Simulation summary

PET-OMAD-S (machine-learned potential) predicts that delafossite CuAlO2 (R-3m) (+2.4% biaxial strain in the (0001) plane, other dimensions held) has a strain-induced change in total energy of 12.53 meV atom⁻¹ and an average of the two in-plane principal stresses (tension taken as positive) of 8.002 GPa.